alpha-Ta2C (space group P-3m1) | DFT (PBE) (remark: without LO-TO splitting) | highest optical phonon frequency at Γ 649 cm^-1